DFT results

hydroxylated α-Al$_{2}$O$_{3}$(0001) surface with 15.3 bridging OH groups per nm², C atom (bonded to 3 H and C; one of 2 alike) of intact adsorbed AlMe2(OiPr), at a coverage of 0.73/nm² by r²SCAN+rVV10 → bonded C–H distance 1.09 Å, bond length d(C-C) 1.52 Å, height relative to the topmost heavy atom of the surface before adsorption 3.5 Å
dried amorphous SiO$_{2}$ substrate with exposed, strained silicon sites and 1.4 × 10¹⁴ free OH groups per cm², C atom (in C3H7O; bonded to 3 H and C; one of 2 alike) of reacted iPrOH (split into C3H7O (on Si) and H (on O)), at a coverage of 0.69/nm² by r²SCAN+rVV10 (remark: one small patch, and a learned potential made the glass; the surface is metastable, as it has a lower form; other products may be lower) → bonded C–H distance 1.09 Å, bond length d(C-C) 1.51 Å, height relative to the topmost heavy atom of the surface before adsorption 1.0 Å